[DFT (r2SCAN)] SrZn3O4 [P3121]: ΔEf = -1.95 eV/atom
[DFT (r2SCAN)] MnZr3N5 [P21/m, #11]: mean atomic volume = 13.4 A^3/atom
[DFT (r2SCAN)] Ca5CAs2 [P21/c]: computed direct gap Eg^dir = 0.35 eV
[DFT (r2SCAN)] CuAl3O6 [P21/c, #14]: mean atomic volume = 8.7 A^3/atom
[DFT (r2SCAN)] MgPdC [P42/mmc, #131]: ΔEf = 0.39 eV/atom
[r²SCAN+rVV10] manganese(II) phosphide [P42/mcm, #132]: computed electronic band gap = 0.44 eV
[DFT (r2SCAN)] Au2RuO5 [Pnnm]: magnetic moment per atom = 0.00 μB/atom
[the learned potential PET-MAD, at its own relaxed structure and not DFT's] Sc2W3N6 [P-6m2, #187]: mean atomic volume of the MLFF-optimized structure = 10.13 A^3/atom, MLIP formation energy (MLIP-relaxed structures) = -1.039 eV/atom, machine-learned force field energy above the hull of competing phases at MLFF-optimised geometries = 79 meV atom⁻¹